Q: What does SevenNet-l3i5 (machine-learned potential) give for Sn3GeSi2 (P3m1) (-1% biaxial strain in the (10-10) plane)?
A: The energy relative to the unstrained structure is 1.588 meV atom⁻¹ and the mean in-plane stress (negative in compression) is -0.896 GPa.

Q: What does DFT-r2SCAN give for an ultrathin sheet of Pb2Sn2I7Br (under an in-plane biaxial strain of +2%)?
A: The energy relative to the unstrained structure is 2.964 meV atom⁻¹ and the mean in-plane stress (σxx + σyy)/2 (negative in compression) is 0.388 N/m.

Task: estimate the MACE-MPA-0 (machine-learned potential) result for Ge2Si (Pmn2_1) (-1.5% strain applied along the [001] axis).
Answer: energy relative to the unstrained structure 1.242 meV atom⁻¹ and uniaxial stress (+ tensile, − compressive) -1.172 GPa

Q: What does DFT-PBEsol give for Li7NbO6 (R3) (+3% biaxial strain in the (10-10) plane)?
A: The energy relative to the unstrained structure is 8.412 meV atom⁻¹ and the mean in-plane stress (negative in compression) is 5.200 GPa.

Task: estimate the GFN1-xTB (tight binding) result for In4N3As (Amm2) (+1% biaxial strain parallel to (010)).
Answer: energy relative to the unstrained structure 1.109 meV atom⁻¹ and mean in-plane stress (negative in compression) 0.915 GPa

Task: estimate the MACE-MPA-0 (machine-learned potential) result for BaSr2Ru3O9 (P4/mmm) (+1% biaxial strain parallel to (100)).
Answer: energy relative to the unstrained structure 1.604 meV atom⁻¹ and mean in-plane stress (negative in compression) 1.965 GPa

Task: estimate the DFT-PBE result for CoNi2Si6 (P-3m1) (-1.5% biaxial strain in the (0001) plane) (remark: doubtful).
Answer: energy relative to the unstrained structure 6.334 meV atom⁻¹

Q: What does SevenNet-0 (machine-learned potential) give for L12 FeNi3 (Pm-3m) (+1.5% strain applied along the [001] axis)?
A: The energy relative to the unstrained structure is 0.729 meV atom⁻¹ and the uniaxial stress (+ tensile, − compressive) is 1.461 GPa.

Task: estimate the PET-OMat-S (machine-learned potential) result for HfNbN2 (C2/m) (-1.2% uniaxial strain along [100]).
Answer: energy relative to the unstrained structure 2.101 meV atom⁻¹ and uniaxial stress (+ tensile, − compressive) -4.862 GPa

Q: What does MACE-MPA-0 (machine-learned potential) give for β-Si3N4 (P6_3/m) (-1.2% biaxial strain parallel to (0001))?
A: The energy relative to the unstrained structure is 5.119 meV atom⁻¹ and the mean in-plane stress (negative in compression) is -6.529 GPa.

Task: estimate the CHGNet 0.3.0 (machine-learned potential) result for ε-Ag3Sn (Pmmn) (under biaxial strain of +2.4% in the (010) plane, other dimensions fixed).
Answer: energy relative to the unstrained structure 9.654 meV atom⁻¹ and mean in-plane stress (negative in compression) 2.974 GPa

Task: estimate the PET-MAD-S 1.6 (machine-learned potential) result for ZrNb5N6 (R32) (+3% biaxial strain in the (10-10) plane).
Answer: energy relative to the unstrained structure 32.59 meV atom⁻¹ and mean in-plane stress (negative in compression) 15.91 GPa